Calculated properties

TiNbNi (Fddd); r²SCAN; Bader volume averaged over Ti sites 11.4 Å³; Bader volume averaged over Nb sites 18.2 Å³; Bader volume averaged over Ni sites 15.8 Å³
Y4CS3 (Cmmm); r²SCAN; mean imaginary dielectric constant ε₂ due to interband transitions at wavelengths of 800 to 2500 nm 13